{"formula": "Sc2InAl2GaN6", "sg": "Pm", "xc": "SOGGA", "formation energy per atom [eV per atom]": -1.05}
{"formula": "Te6TiZr2", "sg": "C2/m, monoclinic", "xc": "rVV10", "formation energy per atom [eV per atom]": -0.77}
{"formula": "Hf3NbCN2", "sg": "I4mm", "xc": "r2SCAN+rVV10", "formation energy per atom [eV per atom]": -1.33}
{"formula": "Al5N2PSb2", "sg": "Imm2, orthorhombic", "xc": "PBEsol", "formation energy per atom [eV per atom]": -0.36}
{"formula": "Ca2GeSe4", "sg": "Ama2, orthorhombic", "xc": "r2SCAN", "formation energy per atom [eV per atom]": -1.42}
{"formula": "GeN2OSi", "sg": "P1, triclinic", "xc": "r2SCAN", "formation energy per atom [eV per atom]": -1.19}
{"formula": "CoCu2In2Ni3", "sg": "Fmmm, orthorhombic", "xc": "r2SCAN+rVV10", "formation energy per atom [eV per atom]": 0.01}
{"formula": "CsMg4P3", "sg": "P4/mmm, tetragonal", "xc": "r2SCAN", "formation energy per atom [eV per atom]": -0.81}
{"formula": "Cl2O2Pb2Zn", "sg": "C2/m, monoclinic", "xc": "rVV10", "formation energy per atom [eV per atom]": -1.44}
{"formula": "aluminum niobate", "sg": "P2/c, monoclinic", "xc": "LDA", "remark": "doubtful: it includes the strain energy of another functional's geometry", "formation energy per atom [eV per atom]": -3.21}
{"formula": "AlCl5H2", "sg": "P1, triclinic", "xc": "PET-OMAD-S+D3(BJ) (machine-learned potential)", "formation energy per atom [eV per atom]": -1.08}
{"formula": "Ce2Rh", "sg": "R-3m, rhombohedral", "xc": "PBEsol", "formation energy per atom [eV per atom]": -0.36}